r²SCAN run on underdense amorphous InGaZnO4 of density 5.53 g/cm³, Zn atom (bonded to 4 O; 2.53 Å from the defect) at an O vacancy (charge +2; the missing O was bonded to 1 In, 2 Ga and 1 Zn; nearest metals In at 2.4 Å, Ga at 2.5 Å, Zn at 2.5 Å, Ga at 2.7 Å and Ga at 3.3 Å) (remark: not checked against measurements; a learned potential made the glass; without the cell's charged background, about 0.2 eV higher per unit of positive charge; with the core hole its sign may differ) finished: initial-state Zn 1s core-level binding energy shift relative to the Zn average in the defect-free film = 0.46 eV, initial-state Zn 1s core-level binding energy shift relative to the same atom in the defect-free structure = 0.24 eV